First-principles data

| compound | space group | system | theory | nearest-neighbor distance averaged over all atoms [Å] | slab thickness between the outermost nuclei [Å] | separation of the closest pair of atoms [Å] |
|---|---|---|---|---|---|---|
| ZnSnPSb(010) | #9 | 4.2 Å film | HSE06 hybrid DFT | 2.455 | 2.844 | 2.328 |